Simulation summary

With DD-r2SCAN, we obtain for the oxygen vacancy paired with a sulfur dopant on an oxygen site in monoclinic HfO2 (space group P2_1/c, #14) (3-fold Hf-coordinated O site (mean distance 2.08 Å) and 3-fold Hf-coordinated O site (mean distance 2.08 Å), total magnetic moment 1 μB for q = -1 and 0 μB for q = -2) (remark: it has rearranged away from the named sites; one charge is never the lowest (negative U); the host also self-traps holes; such values missed their lab check) a vertical PL energy, valence band hole captured by the defect at q = -2 of 5.13 eV.